Crystal  Symmetry  System  Theory  Remark  Result
Ag_4 adsorbed on O-for-N substituted TiN(111) (the next N layer fully replaced by O)  -  lowest-energy geometry found, no chemical reaction with the support  r2SCAN+rVV10  this method missed its lab check; an idealized termination  energy per atom to break the cluster up completely into isolated adatoms on the surface 0.64 eV; dissociation energy for loss of one atom as an isolated adatom 0.78 eV; formation energy per atom relative to the bulk metal 1.25 eV; cohesive energy per atom of the adsorbed cluster, including its bonding to the surface, vs. free atoms (positive = bound) 1.93 eV; E_2 + E_2 − E$_{N}$ (adsorbed clusters, N the total number of atoms) 2.08 eV
N occupying the oxygen site in amorphous 4:2:3 In-Ga-Zn oxide  -  O site with d(O–Ga) = 1.80 Å, d(O–Zn) = 1.89 Å, d(O–In) = 2.14 Å in the defect-free cell  HISS  a learned potential made the glass; not checked against measurements, and a related check on crystals missed; a single hole may be bound too weakly; one site in one model  effective correlation energy U_eff 0.18 eV
gaseous Mo(EtCp)(CO)2⁻  -  singlet, anion of: dicarbonyl(ethylcyclopentadienyl)molybdenum  r2SCAN-D4//ωB97X-D3(BJ)  -  E(triplet) − E(singlet) 0.16 eV
amorphous SiO$_{2}$ film surface with an areal OH density of 4.1/nm²  -  reaction Mo(cht)(CO)3 → Mo(cht)(CO)2* + CO (Mo(cht)(CO)3 = tricarbonyl(cycloheptatriene)molybdenum) at a full inhibitor layer of bis(dimethylamino)dimethylsilane (bound by SiMe2(NMe2)2 + H* → SiC4H12N* + C2H7N; 2.1 per nm²), 1.45 nm² of surface per supercell  HSE06-D3(BJ)//r2SCAN+rVV10  not checked against measurements; an unconfirmed saddle; one patch of a glass that a learned potential made; other bonds change too; the slab has a lower form  energy of the transition state with respect to the separated reactants 1.53 eV; activation barrier from the adsorbed state 2.41 eV; increase in TS energy caused by the inhibitor, relative to the uninhibited surface, each at its best site 0.96 eV
substitutional W on the Si site 3.1 Å below the Ni-terminated δ-Ni$_{2}$Si(100) surface  -  axes chosen so that b < a < c  RPBE on rescaled rev-vdW-DF2 geometries  the same calculation in rev-vdW-DF2 missed its lab check on pure metals; reference state: metastable, as a structure with a displaced host atom lies lower  seg. energy (ref. like site at depth 3.5 Å, negative favors this site) 0.04 eV
CsTe$_{2}$O$_{6}$  No. 227  at the r2SCAN equilibrium geometry  DFT-HSE06  its Fermi surface is small, so slight doping could change this greatly  product of bulk resistivity and electron mean free path, ρ₀λ, for constant mean free path 166 ×10⁻¹⁶ Ω m²
atomic I adsorbed on Ni(111)  -  -  RPBE//rev-vdW-DF2  the same calculation in rev-vdW-DF2 missed its lab check  surface binding energy of the adsorbate, E$_{b}$ (negative if bound) -2.49 eV; formation energy with HI(g) and H$_{2}$(g) as reference states -1.46 eV
gas-phase reaction AsH2(tBu) + NH3 → AsH2(NH2) + isobutane  -  -  transition-state theory on ωB97M-V//PBE0-D3(BJ)  not checked against measurements; the barrier from the reactants' complex may be much higher  log10(k$_{obs}$/s⁻¹) under pseudo-first-order conditions, 100 Pa co-reactant, 200 °C -27.3; log10(k$_{obs}$/s⁻¹) under pseudo-first-order conditions, 100 Pa co-reactant, 300 °C -22.0; log10(k$_{obs}$/s⁻¹) under pseudo-first-order conditions, 100 Pa co-reactant, 400 °C -18.4
SiH$_{3}$Cl adsorbed on the clean NiAl(110) surface  -  not dissociated, surface concentration 1.08E14 cm-2  rev-vdW-DF2  partly dissociated, with a bond stretched by over 18%; at best metastable, as a reacted form is lower in r2SCAN+rVV10  shortest Si-Ni bond length between adsorbate and surface 2.29 Å
3C-SiC  -  Ti substituting for Si (Ti$_\text{Si}$), neutral, defect concentration 1 × 10²⁰ cm⁻³  HSE06 (partly with r2SCAN force constants) + T-matrix and Boltzmann transport  the same calculation in r2SCAN missed its lab check; may not be converged in the phonon mesh; from a small supercell, whose images affect the defect strongly  relative decrease in lattice thermal conductivity κ$_{L}$ at 300 K 46 %; defect-induced thermal resistivity at 300 K 1.6 m K/kW
the reaction PF* → F* + P* on Co(0001)  -  -  RPBE//rev-vdW-DF2  not checked against measurements  reaction energy for separately adsorbed reactants and products -0.01 eV
B2 AlRh  -  -  r2SCAN + Boltzmann transport with electron-phonon scattering  this method missed its lab check on Hall coefficients for a constant mean free path  295 K ordinary Hall coeff. (low field, − for electrons, + for holes) 2.39 ×10⁻¹⁰ m³/C; phonon-limited Hall mobility μ$_{H}$ at 295 K 58 cm²/Vs
Mo  No. 229  F-O complex (off-center substitutional F at the Mo site, interstitial O), pair at 2.23 Å in a cell of 108 lattice sites, no bridging host atoms, 3 Mo in the first shell of F, 5 in that of O  RPBE on rescaled r2SCAN geometries  not checked against measurements; may include binding to the vacancy beside F; the interaction reaches far, so further shells and periodic images may matter  E$_{bind}$ (> 0 attractive, < 0 repulsive) 1.994 eV
AlMe2(OiPr) adsorbed on Ge(100)-(2×1), with one H on each dimer atom  -  coverage 0.78 per nm², intact  r2SCAN+rVV10  at best metastable, as a reacted form is lower in r2SCAN+rVV10  surface distortion energy 0.03 eV; distortion energy of the adsorbate, E$_{dist}$,ads 0.06 eV; interaction energy of adsorbate and substrate frozen in their adsorbed geometries -0.71 eV; dispersion component of the adsorption energy from the nonlocal correlation functional -0.39 eV
4-layer stack of BN in Ab Bc Ca Ab stacking  -  bottom-up stacking notation, uppercase anions  DFT (LDA)  not checked against measurements; the LDA lacks long-range dispersion  E$_{b}$ per interface 10.28 meV/Å²
an isolated pair of neutral Na and Cu atoms  -  lowest electronic state found, relative to the separate atoms  scalar-relativistic r2SCAN  not checked against measurements  interaction energy at a separation of 0.45 Å 853.9 eV; interaction energy at a separation of 0.5 Å 625.3 eV; interaction energy at a separation of 0.6 Å 357.2 eV; interaction energy at a separation of 0.7 Å 216.9 eV; interaction energy at a separation of 0.8 Å 134.2 eV; interaction energy at a separation of 0.9 Å 81.33 eV
a free-standing (111) film of 5 cation layers cut from cubic P-43m ZrO2  -  bare, held to its symmetry  r2SCAN+rVV10  not checked against measurements  parent-crystal ΔE vs. bulk monoclinic (P21/c) 88.4 meV per cation
O interstitial in amorphous Ga-Zn-O (Ga:Zn = 2:1)  -  site with a peroxide local minimum at q = 0, O–cation distances 1.85 Å (Ga) and 1.97 Å (Ga) at one end, 2.03 Å (Zn) and 2.13 Å (Ga) at the other  DFT-r2SCAN  a learned potential made the glass; not checked against measurements, and a related check on crystals missed; a single hole may be bound too weakly; one site in one model  transition level ε(0/−) measured down from the CBM 0.87 eV; transition level ε(−/2−) measured down from the CBM 1.62 eV; transition level ε(0/−) measured from the VBM 0.76 eV; transition level ε(−/2−) measured from the VBM 0.01 eV
amorphous In-Ga oxide (In:Ga = 2:1)  -  O atom (bonded to 3 In and 1 Ga; 3.30 Å from the defect) at interstitial H (charge -1; as a hydroxyl; nearest metals Ga at 2.4 Å, In at 2.6 Å, In at 2.6 Å, Ga at 2.8 Å and In at 2.9 Å)  HSE06 on r2SCAN geometries  such values missed their lab check; a learned potential made the glass; metals trap two of the electrons, and in HSE06 such forms are almost never as stable as charge +1  NQCC C_Q for ¹⁷O -2.84 MHz
HfO$_{2}$(001) thin-film capacitor (polar Pca21 phase, LaO-terminated LaNiO$_{3}$(001) electrodes, short-circuited)  -  8 cation planes thick, cubic perovskite LaNiO3 strained to fit the film, abrupt single-domain model, polarization counted from cubic fluorite, at the interface that the polarization points away from  r2SCAN+rVV10  not checked against measurements; the electrode is strained by up to 6.6%; an electrode reconstructed  areal density of contacts between hafnium in the film and oxygen in the electrode 3.8 per nm²; minimum d(Hf–O) across the interface (film Hf, electrode O) 2.09 Å; ⟨d⟩ of Hf(film)–O(electrode) contacts 2.09 Å; areal density of contacts between oxygen in the film and lanthanum in the electrode 15.3 per nm²; minimum d(O–La) across the interface (film O, electrode La) 2.40 Å; ⟨d⟩ of O(film)–La(electrode) contacts 2.44 Å
2H-WSe2  P63/mmc  Pd on W's site  DFT-HSE06  less sure for a partly filled d or f shell; a charge may not be stable  transition level ε(−/2−) measured from the VBM 1.44 eV; transition level ε(−/2−) measured down from the CBM 0.08 eV
bare α-Al2O3(0001)  -  etch step *AlCl + HCl(g) → *AlCl-Cl + H (on 1 O) (HCl splitting its H-Cl bond; once the site has reacted with 1 HCl), 1.37 nm² cell  RPBE//r2SCAN+rVV10  not checked against measurements  ΔE$_{ads}$ before reaction (negative if bound) -0.46 eV; ΔE$_{rxn}$ (separated reactants → product) 0.22 eV
InGaZnO$_{4}$ in the amorphous phase  -  O atom (neighbours Ga at 1.83 Å (which has 4 O), Zn at 2.00 Å (4 O), In at 2.05 Å (4 O)), quenched structure 7 without defects, reorganized into a lower-energy form, spectrum broadened by 1 eV, energy scale aligned using the measured ZnO peak  LAK with a full core hole on r2SCAN geometries  such values missed their lab check; a learned potential made the glass  photon energy at which the O K-edge absorption cross section first reaches 0.25 Mb 531.68 eV; centre of gravity of the oxygen K-edge X-ray absorption spectrum over 528–548 eV 538.41 eV; O K-edge XAS peak position (1st of 3 peaks) 534.3 eV; energy of the 2nd of 3 peaks in the O K-edge XANES 536.4 eV; O K-edge absorption peak energy (3rd of 3 peaks) 544.9 eV
a-GaZnO (Ga:Zn = 1:1)  -  Zn atom (bonded to 4 O; 3.66 Å from the defect) at an O vacancy (charge +2; the missing O was bonded to 2 Ga and 1 Zn; nearest metals Zn at 2.7 Å, Ga at 2.7 Å, Ga at 3.1 Å, Zn at 3.7 Å and Ga at 3.8 Å)  DFT-r2SCAN  such values missed their lab check; a learned potential made the glass  C_Q(⁶⁷Zn) -12.4 MHz; quadrupolar asymmetry 0.82